DFT results

Q: What does HSE12s give for AlNi2Cu3 [P6/mmm]?
A: The theoretical VBM–CBM gap is 0.00 eV.